transition-state theory on ωB97M-V//r2SCAN+rVV10 predicts that the reaction Zn(CH3)2(g) → ZnCH3* + CH3* (dissociative adsorption; ZnCH3 goes to the P atom and CH3 to the In atom) at two bonded surface atoms (bare In and bare P) on clean InP(111)A-2×2 (1.80 nm² cell) (remark: r2SCAN+rVV10 missed its lab check on barriers) has a log10 r (r in s⁻¹ per free site), from the gas phase at 1 Torr and 400 °C of 4.2, a log10 r (r in s⁻¹ per free site), from the gas phase at 1 Torr and 550 °C of 3.8, a log10 r (r in s⁻¹ per free site), from the gas phase at 1 Torr and 700 °C of 3.5, a base-10 logarithm of the rate constant (s⁻¹) at 400 °C, with the adsorbed state as the initial state of 11.3, a base-10 logarithm of the rate constant (s⁻¹) at 550 °C, with the adsorbed state as the initial state of 11.5 and a base-10 logarithm of the rate constant (s⁻¹) at 700 °C, with the adsorbed state as the initial state of 11.6.